La3Zn2Al, (110)-oriented film, roughly 13 angstroms thick by HSE → D(E) averaged from about 0.2 eV below to about 0.2 eV above EF 0.576 states/eV per atom
tetragonal RuB [I41md] by GGA-PBEsol → D(E) averaged from about 0.2 eV below to about 0.2 eV above EF 0.645 states/eV per atom, mean Fermi speed 3.126 10⁵ m/s
monoclinic Ir3Zn7 [C2/m], (100) facet, 6.7 Å thick film by GGA-PBEsol → D(E) averaged from about 0.2 eV below to about 0.2 eV above EF 0.394 states/eV per atom
tetragonal TiTaNbRu3 [P4mm], (110) facet, 4.3 Å thick film by GGA-PBEsol → D(E) averaged from about 0.2 eV below to about 0.2 eV above EF 0.809 states/eV per atom
tetragonal Ca4La2As3O2 [I4/mmm], (101) facet, 4.4 Å thick film by HSE → D(E) averaged from about 0.2 eV below to about 0.2 eV above EF 0.504 states/eV per atom
BaInP [Pnma], (100) surface, 7.6 Å film by SG4 (remark: doubtful) → D(E) averaged from about 0.2 eV below to about 0.2 eV above EF 0.345 states/eV per atom
orthorhombic Mo2Si3C5 [Imm2], (010) facet, 22.9 Å thick film by MS1 → D(E) averaged from about 0.2 eV below to about 0.2 eV above EF 0.449 states/eV per atom
Sc2HfCu, (110)-oriented film, film thickness ~9 Å, plane indexed on the ordered lattice, Ag replacing the outermost Cu atoms by GGA-PBEsol → D(E) averaged from about 0.2 eV below to about 0.2 eV above EF 1.200 states/eV per atom
hexagonal ZrCu2Ga [P63/mmc], (10-10) facet, 3.6 Å thick film by GGA-PBEsol → D(E) averaged from about 0.2 eV below to about 0.2 eV above EF 0.930 states/eV per atom
Hf3RhS6 [R-3], (11-20) surface, 6.1 Å film by r²SCAN → D(E) averaged from about 0.2 eV below to about 0.2 eV above EF 0.335 states/eV per atom
monoclinic Fe7Ni3 [C2/m], (100) facet, 6.3 Å thick film by r²SCAN → D(E) averaged from about 0.2 eV below to about 0.2 eV above EF 0.965 states/eV per atom, largest local magnetic moment (spin contribution) 3.121 μB
monoclinic YSc5S6 [C2/m], (010) facet, 5.5 Å thick film by r²SCAN+SOC → D(E) averaged from about 0.2 eV below to about 0.2 eV above EF 0.474 states/eV per atom
Ca6Zn5Ga [Cmmm], (010) surface, 7.6 Å film by r²SCAN+SOC (remark: doubtful) → D(E) averaged from about 0.2 eV below to about 0.2 eV above EF 0.795 states/eV per atom
cubic BaSrMgIn [F-43m], (110) facet, 5.8 Å thick film by GGA-PBEsol → D(E) averaged from about 0.2 eV below to about 0.2 eV above EF 0.961 states/eV per atom
KLaNb2O6 [I-42m], (100) surface, 11.3 Å film by r²SCAN → D(E) averaged from about 0.2 eV below to about 0.2 eV above EF 0.357 states/eV per atom
CaAu2GaAl, (100)-oriented film, ~8 Å thick, outermost Al replaced by In by MS-B86bl → D(E) averaged from about 0.2 eV below to about 0.2 eV above EF 0.531 states/eV per atom
hexagonal Hf3IrAl3Si2 [P-62m] by r²SCAN → D(E) averaged from about 0.2 eV below to about 0.2 eV above EF 0.548 states/eV per atom
tetragonal Sc4ZrRu5 [P4/mmm], (110) facet, 6.8 Å thick film by r²SCAN+SOC → D(E) averaged from about 0.2 eV below to about 0.2 eV above EF 1.048 states/eV per atom
tetragonal TiVMoCo [P4mm] by GGA-PBEsol → D(E) averaged from about 0.2 eV below to about 0.2 eV above EF 0.952 states/eV per atom, mean Fermi speed 2.213 10⁵ m/s
tetragonal Ti4MoN4 [I4/m], (101) facet, 10.7 Å thick film by WC → D(E) averaged from about 0.2 eV below to about 0.2 eV above EF 0.553 states/eV per atom
orthorhombic Ti2Ta2Zn [Fmmm], (010) facet, 8.7 Å thick film by r²SCAN → D(E) averaged from about 0.2 eV below to about 0.2 eV above EF 1.229 states/eV per atom
tetragonal Zr2Sb [I4/mmm], (100) facet, 6.1 Å thick film by HSE → D(E) averaged from about 0.2 eV below to about 0.2 eV above EF 1.028 states/eV per atom
hexagonal Mg6PtGa2 [P-62m], (10-10) facet, 6.7 Å thick film by GGA-PBEsol (remark: doubtful) → D(E) averaged from about 0.2 eV below to about 0.2 eV above EF 0.554 states/eV per atom
hexagonal Sc3Pd2Zn3 [P-62m], (10-10) facet, 6.0 Å thick film by r²SCAN (remark: doubtful) → D(E) averaged from about 0.2 eV below to about 0.2 eV above EF 0.886 states/eV per atom